Within r2SCAN, intermetallic Y5Zn2Bi [I4/mcm, #140] is found to have a resistivity times mean free path along worst axis of 42.3 ×10⁻¹⁶ Ω m² and a spin polarisation of current of 7 %.
Within r2SCAN, HfTi2As (hafnium titanium arsenide) [Cmcm, #63] is found to have a resistivity times mean free path along worst axis of 52.4 ×10⁻¹⁶ Ω m².
TiV4Mn5 [P4/mmm] was studied in r2SCAN, where its resistivity times mean free path along worst axis equals 19.8 ×10⁻¹⁶ Ω m² and its spin polarisation of current equals 14 %.
Sr6AgN (strontium silver nitride) [C2/m, #12] was studied in r2SCAN+rVV10, where its resistivity times mean free path along worst axis equals 75.7 ×10⁻¹⁶ Ω m² and its spin polarisation of current equals -7 %.